According to HSE06, ordered Zr<sub>0.5</sub>Ti<sub>1.5</sub>Pd [Amm2, no. 38] has a bulk modulus of 145 GPa. At the GGA-PBEsol level, Mo<sub>4</sub>Ta [R-3m, no. 166] shows a volume of 16 Å³/atom. At the r²SCAN level, AuNiTe [F-43m, no. 216] shows a volume of 19 Å³/atom. According to PET-OMat-S (machine-learned potential), RuLaCa<sub>2</sub>Sr [P4/mmm, no. 123] has a shear modulus (Hill average) of 16.57 GPa, a Young's modulus (Hill average) of 41.56 GPa, an elastic constant C11 of 48.03 GPa, an elastic constant C12 of 8.07 GPa, an elastic constant C13 of 17.25 GPa and an elastic constant C33 of 86.17 GPa. According to r²SCAN, ordered CdSe<sub>0.5</sub>Te<sub>0.5</sub> [P3m1, no. 156] has a volume of 32 Å³/atom. According to SevenNet-0 (machine-learned potential), AlNi<sub>2</sub>Nb [P4/mmm, no. 123] has a lowest optical phonon at the zone centre (negative if imaginary) of 127.9 cm⁻¹. According to vdW-DF-cx, IrLaH<sub>6</sub> [R-3m, no. 166] has a hole mass (harmonic mean over directions) of 0.424 m_e, a shear modulus (Hill average) of 50.40 GPa, a Young's modulus (Hill average) of 124.1 GPa, an elastic constant C11 of 156.8 GPa and an elastic constant C12 of 40.83 GPa. At the rMGGAC level, Al<sub>3</sub>GaAs<sub>3</sub>Sb [P3m1, no. 156] (remark: doubtful: the run may have ended in a false, metastable or unconverged electronic or spin state) shows a hole mass (harmonic mean over directions) of 0.326 m_e.